r2SCAN + a Boltzmann size-effect model run on beta-tungsten monoboride, (110) top surface, current in that plane and perpendicular to [001], single crystal with fully diffuse surfaces (remark: not checked against measurements; its bulk resistivity comes from a calculation that missed its lab check) finished: resistivity at 295 K for a film thickness of 5 nm = 20.3 μΩ·cm, resistivity at 295 K for a film thickness of 10 nm = 16.4 μΩ·cm, resistivity at 295 K for a film thickness of 20 nm = 14.5 μΩ·cm
PBEsol + a Boltzmann size-effect model run on trigonal NiCuSb2 (P-3m1), averaged over orientations, single crystal with fully diffuse surfaces (remark: not checked against measurements; its bulk resistivity comes from a calculation that missed its lab check) finished: resistivity at 295 K for a film thickness of 5 nm = 19.9 μΩ·cm, resistivity at 295 K for a film thickness of 10 nm = 14.6 μΩ·cm, resistivity at 295 K for a film thickness of 20 nm = 11.8 μΩ·cm, resistivity at 295 K for a film thickness of 50 nm = 10.0 μΩ·cm
r2SCAN + a Boltzmann size-effect model run on cubic Li2AuGa (F-43m), (110) top surface, current in that plane and perpendicular to [1-10], single crystal with fully diffuse surfaces (remark: not checked against measurements; its bulk resistivity comes from a calculation that missed its lab check) finished: resistivity at 295 K for a film thickness of 5 nm = 16.7 μΩ·cm, resistivity at 295 K for a film thickness of 10 nm = 12.8 μΩ·cm, resistivity at 295 K for a film thickness of 20 nm = 10.6 μΩ·cm
r2SCAN + a Boltzmann size-effect model run on tetragonal ScNi2Si2 (I4/mmm), (101) top surface, current in that plane and perpendicular to [010], single crystal with fully diffuse surfaces (remark: not checked against measurements; its bulk resistivity comes from a calculation that missed its lab check) finished: resistivity at 295 K for a film thickness of 5 nm = 18.6 μΩ·cm, resistivity at 295 K for a film thickness of 10 nm = 15.4 μΩ·cm, resistivity at 295 K for a film thickness of 20 nm = 13.7 μΩ·cm
r2SCAN + a Boltzmann size-effect model run on B19 MoIr (Pmma), (111) top surface, current along [1-10], single crystal with fully diffuse surfaces (remark: not checked against measurements; its bulk resistivity comes from a calculation that missed its lab check; the phonons aren't converged) finished: resistivity at 295 K for a film thickness of 5 nm = 18.5 μΩ·cm, resistivity at 295 K for a film thickness of 10 nm = 14.8 μΩ·cm, resistivity at 295 K for a film thickness of 20 nm = 12.9 μΩ·cm
r2SCAN + a Boltzmann size-effect model run on cubic Li2IrIn (F-43m), (111) top surface, current along [10-1], single crystal with fully diffuse surfaces (remark: not checked against measurements; its bulk resistivity comes from a calculation that missed its lab check) finished: resistivity at 295 K for a film thickness of 5 nm = 17.1 μΩ·cm, resistivity at 295 K for a film thickness of 10 nm = 12.6 μΩ·cm, resistivity at 295 K for a film thickness of 20 nm = 10.1 μΩ·cm
r2SCAN + a Boltzmann size-effect model run on cubic trinickel silicide (Pm-3m), (111) top surface, current in that plane and perpendicular to [10-1], single crystal with fully diffuse surfaces (remark: not checked against measurements; its bulk resistivity comes from a calculation that missed its lab check) finished: resistivity at 295 K for a film thickness of 5 nm = 63.6 μΩ·cm, resistivity at 295 K for a film thickness of 10 nm = 49.8 μΩ·cm, resistivity at 295 K for a film thickness of 20 nm = 42.4 μΩ·cm
r2SCAN + a Boltzmann size-effect model run on rhombohedral SrCu2Ga (R-3m), averaged over orientations, single crystal with fully diffuse surfaces (remark: not checked against measurements; its bulk resistivity comes from a calculation that missed its lab check) finished: resistivity at 295 K for a film thickness of 5 nm = 62.2 μΩ·cm, resistivity at 295 K for a film thickness of 10 nm = 48.2 μΩ·cm, resistivity at 295 K for a film thickness of 20 nm = 40.8 μΩ·cm, resistivity at 295 K for a film thickness of 50 nm = 36.4 μΩ·cm
r2SCAN + a Boltzmann size-effect model run on 3C-silver, (110) top surface, current along [1-10], single crystal with fully diffuse surfaces finished: resistivity at 295 K for a film thickness of 5 nm = 10.0 μΩ·cm, resistivity at 295 K for a film thickness of 10 nm = 6.20 μΩ·cm, resistivity at 295 K for a film thickness of 20 nm = 4.06 μΩ·cm
r2SCAN + a Boltzmann size-effect model run on tetragonal V3B2 (P4/mbm), (001) top surface, current along [100], single crystal with fully diffuse surfaces (remark: not checked against measurements; its bulk resistivity comes from a calculation that missed its lab check) finished: resistivity at 295 K for a film thickness of 5 nm = 40.7 μΩ·cm, resistivity at 295 K for a film thickness of 10 nm = 26.5 μΩ·cm, resistivity at 295 K for a film thickness of 20 nm = 18.9 μΩ·cm
r2SCAN + a Boltzmann size-effect model run on CrB-type zirconium monosilicide, (100) top surface, current in that plane and perpendicular to [001], single crystal with fully diffuse surfaces (remark: not checked against measurements; its bulk resistivity comes from a calculation that missed its lab check) finished: resistivity at 295 K for a film thickness of 5 nm = 31.4 μΩ·cm, resistivity at 295 K for a film thickness of 10 nm = 23.2 μΩ·cm, resistivity at 295 K for a film thickness of 20 nm = 18.6 μΩ·cm
r2SCAN + a Boltzmann size-effect model run on δ′-Al3Li (Pm-3m), (001) top surface, current along [100], single crystal with fully diffuse surfaces (remark: not checked against measurements; its bulk resistivity comes from a calculation that missed its lab check) finished: resistivity at 295 K for a film thickness of 5 nm = 11.1 μΩ·cm, resistivity at 295 K for a film thickness of 10 nm = 8.14 μΩ·cm, resistivity at 295 K for a film thickness of 20 nm = 6.42 μΩ·cm
r2SCAN + a Boltzmann size-effect model run on cubic tantalum carbide, (110) top surface, current along [1-10], single crystal with fully diffuse surfaces (remark: not checked against measurements; its bulk resistivity comes from a calculation that missed its lab check; the phonons aren't converged) finished: resistivity at 295 K for a film thickness of 5 nm = 30.2 μΩ·cm, resistivity at 295 K for a film thickness of 10 nm = 25.2 μΩ·cm, resistivity at 295 K for a film thickness of 20 nm = 22.9 μΩ·cm
RPBE + a Boltzmann size-effect model run on CsCl-type LuPd, averaged over orientations, single crystal with fully diffuse surfaces (remark: not checked against measurements; its bulk resistivity comes from a calculation that missed its lab check) finished: resistivity at 295 K for a film thickness of 5 nm = 16.6 μΩ·cm, resistivity at 295 K for a film thickness of 10 nm = 12.2 μΩ·cm, resistivity at 295 K for a film thickness of 20 nm = 9.91 μΩ·cm, resistivity at 295 K for a film thickness of 50 nm = 8.59 μΩ·cm
r2SCAN + a Boltzmann size-effect model run on tetragonal Ta3B2 (P4/mbm), (100) top surface, current along [001], single crystal with fully diffuse surfaces (remark: not checked against measurements; its bulk resistivity comes from a calculation that missed its lab check) finished: resistivity at 295 K for a film thickness of 5 nm = 16.3 μΩ·cm, resistivity at 295 K for a film thickness of 10 nm = 11.9 μΩ·cm, resistivity at 295 K for a film thickness of 20 nm = 9.31 μΩ·cm
r2SCAN + a Boltzmann size-effect model run on cubic LiIrGa2 (Fm-3m), (110) top surface, current along [1-10], single crystal with fully diffuse surfaces (remark: not checked against measurements; its bulk resistivity comes from a calculation that missed its lab check) finished: resistivity at 295 K for a film thickness of 5 nm = 24.0 μΩ·cm, resistivity at 295 K for a film thickness of 10 nm = 20.7 μΩ·cm, resistivity at 295 K for a film thickness of 20 nm = 19.0 μΩ·cm
RPBE + a Boltzmann size-effect model run on B19 WIr (Pmma), averaged over orientations, single crystal with fully diffuse surfaces (remark: not checked against measurements; its bulk resistivity comes from a calculation that missed its lab check) finished: resistivity at 295 K for a film thickness of 5 nm = 20.2 μΩ·cm, resistivity at 295 K for a film thickness of 10 nm = 16.1 μΩ·cm, resistivity at 295 K for a film thickness of 20 nm = 13.9 μΩ·cm, resistivity at 295 K for a film thickness of 50 nm = 12.7 μΩ·cm
r2SCAN + a Boltzmann size-effect model run on TiSi2-type titanium digermanide, (010) top surface, current in that plane and perpendicular to [100], single crystal with fully diffuse surfaces, with a the shortest axis and c the longest (remark: not checked against measurements; its bulk resistivity comes from a calculation that missed its lab check) finished: resistivity at 295 K for a film thickness of 5 nm = 22.0 μΩ·cm, resistivity at 295 K for a film thickness of 10 nm = 17.9 μΩ·cm, resistivity at 295 K for a film thickness of 20 nm = 15.7 μΩ·cm
r2SCAN + a Boltzmann size-effect model run on cubic LiAg2Al (Fm-3m), (110) top surface, current in that plane and perpendicular to [1-10], single crystal with fully diffuse surfaces (remark: not checked against measurements; its bulk resistivity comes from a calculation that missed its lab check) finished: resistivity at 295 K for a film thickness of 5 nm = 10.9 μΩ·cm, resistivity at 295 K for a film thickness of 10 nm = 8.18 μΩ·cm, resistivity at 295 K for a film thickness of 20 nm = 6.57 μΩ·cm
r2SCAN + spin-orbit coupling + a Boltzmann size-effect model run on B20 PtAl (P213), averaged over orientations, single crystal with fully diffuse surfaces (remark: not checked against measurements; its bulk resistivity comes from a calculation that missed its lab check; leaves out conduction by topological surface states) finished: resistivity at 295 K for a film thickness of 5 nm = 66.6 μΩ·cm, resistivity at 295 K for a film thickness of 10 nm = 48.9 μΩ·cm, resistivity at 295 K for a film thickness of 20 nm = 39.0 μΩ·cm, resistivity at 295 K for a film thickness of 50 nm = 32.8 μΩ·cm
r2SCAN + a Boltzmann size-effect model run on tetragonal LuPd2Si2 (I4/mmm), (111) top surface, current along [1-10], single crystal with fully diffuse surfaces (remark: not checked against measurements; its bulk resistivity comes from a calculation that missed its lab check) finished: resistivity at 295 K for a film thickness of 5 nm = 33.0 μΩ·cm, resistivity at 295 K for a film thickness of 10 nm = 27.7 μΩ·cm, resistivity at 295 K for a film thickness of 20 nm = 24.8 μΩ·cm
r2SCAN + a Boltzmann size-effect model run on orthorhombic MoNi3 (Pmmn), (101) top surface, current along [010], single crystal with fully diffuse surfaces, with the a axis shorter than b (remark: not checked against measurements; its bulk resistivity comes from a calculation that missed its lab check) finished: resistivity at 295 K for a film thickness of 5 nm = 13.3 μΩ·cm, resistivity at 295 K for a film thickness of 10 nm = 11.6 μΩ·cm, resistivity at 295 K for a film thickness of 20 nm = 10.8 μΩ·cm
r2SCAN + spin-orbit coupling + a Boltzmann size-effect model run on cubic Au3Cd (Pm-3m), averaged over orientations, single crystal with fully diffuse surfaces (remark: not checked against measurements; its bulk resistivity comes from a calculation that missed its lab check) finished: resistivity at 295 K for a film thickness of 5 nm = 16.1 μΩ·cm, resistivity at 295 K for a film thickness of 10 nm = 12.0 μΩ·cm, resistivity at 295 K for a film thickness of 20 nm = 9.73 μΩ·cm, resistivity at 295 K for a film thickness of 50 nm = 8.40 μΩ·cm
r2SCAN + a Boltzmann size-effect model run on CrB-type tantalum monoboride, (111) top surface, current along [10-1], single crystal with fully diffuse surfaces (remark: not checked against measurements; its bulk resistivity comes from a calculation that missed its lab check) finished: resistivity at 295 K for a film thickness of 5 nm = 22.2 μΩ·cm, resistivity at 295 K for a film thickness of 10 nm = 16.3 μΩ·cm, resistivity at 295 K for a film thickness of 20 nm = 13.0 μΩ·cm
r2SCAN + spin-orbit coupling + a Boltzmann size-effect model run on hexagonal LuRh3B2 (P6/mmm), averaged over orientations, single crystal with fully diffuse surfaces (remark: not checked against measurements; its bulk resistivity comes from a calculation that missed its lab check) finished: resistivity at 295 K for a film thickness of 5 nm = 97.4 μΩ·cm, resistivity at 295 K for a film thickness of 10 nm = 81.6 μΩ·cm, resistivity at 295 K for a film thickness of 20 nm = 73.6 μΩ·cm, resistivity at 295 K for a film thickness of 50 nm = 69.0 μΩ·cm
r2SCAN + a Boltzmann size-effect model run on CrB-type vanadium monoboride, (101) top surface, current in that plane and perpendicular to [10-1], single crystal with fully diffuse surfaces (remark: not checked against measurements; its bulk resistivity comes from a calculation that missed its lab check) finished: resistivity at 295 K for a film thickness of 5 nm = 18.5 μΩ·cm, resistivity at 295 K for a film thickness of 10 nm = 13.8 μΩ·cm, resistivity at 295 K for a film thickness of 20 nm = 11.2 μΩ·cm
r2SCAN + a Boltzmann size-effect model run on hcp lead (P63/mmc), (11-20) top surface, current in that plane and perpendicular to [0001], single crystal with fully diffuse surfaces (remark: the phonons aren't converged; the lattice has imaginary phonons at 295 K in one or more functionals) finished: resistivity at 295 K for a film thickness of 5 nm = 35.2 μΩ·cm, resistivity at 295 K for a film thickness of 10 nm = 31.4 μΩ·cm, resistivity at 295 K for a film thickness of 20 nm = 29.4 μΩ·cm
r2SCAN + a Boltzmann size-effect model run on orthorhombic Al3Ni (Pnma), (110) top surface, current along [001], single crystal with fully diffuse surfaces (remark: not checked against measurements; its bulk resistivity comes from a calculation that missed its lab check) finished: resistivity at 295 K for a film thickness of 5 nm = 29.4 μΩ·cm, resistivity at 295 K for a film thickness of 10 nm = 22.4 μΩ·cm, resistivity at 295 K for a film thickness of 20 nm = 18.6 μΩ·cm
RPBE + a Boltzmann size-effect model run on LuIr3B2 (P6/mmm), (10-11) top surface, current in that plane and perpendicular to [-12-10], single crystal with fully diffuse surfaces (remark: not checked against measurements; its bulk resistivity comes from a calculation that missed its lab check; the phonons aren't converged; the lattice has imaginary phonons at 295 K in one or more functionals) finished: resistivity at 295 K for a film thickness of 5 nm = 126 μΩ·cm, resistivity at 295 K for a film thickness of 10 nm = 106 μΩ·cm, resistivity at 295 K for a film thickness of 20 nm = 96.9 μΩ·cm
r2SCAN + a Boltzmann size-effect model run on tetragonal YNi2Ge2 (I4/mmm), (110) top surface, current in that plane and perpendicular to [1-11], single crystal with fully diffuse surfaces (remark: not checked against measurements; its bulk resistivity comes from a calculation that missed its lab check) finished: resistivity at 295 K for a film thickness of 5 nm = 36.0 μΩ·cm, resistivity at 295 K for a film thickness of 10 nm = 30.7 μΩ·cm, resistivity at 295 K for a film thickness of 20 nm = 28.0 μΩ·cm
r2SCAN + a Boltzmann size-effect model run on cubic zirconium trialuminide, (111) top surface, current along [10-1], single crystal with fully diffuse surfaces (remark: not checked against measurements; its bulk resistivity comes from a calculation that missed its lab check) finished: resistivity at 295 K for a film thickness of 5 nm = 18.2 μΩ·cm, resistivity at 295 K for a film thickness of 10 nm = 14.1 μΩ·cm, resistivity at 295 K for a film thickness of 20 nm = 11.9 μΩ·cm
r2SCAN + a Boltzmann size-effect model run on Li2AgIn (F-43m), (001) top surface, current along [110], single crystal with fully diffuse surfaces (remark: not checked against measurements; its bulk resistivity comes from a calculation that missed its lab check) finished: resistivity at 295 K for a film thickness of 5 nm = 17.6 μΩ·cm, resistivity at 295 K for a film thickness of 10 nm = 13.0 μΩ·cm, resistivity at 295 K for a film thickness of 20 nm = 10.4 μΩ·cm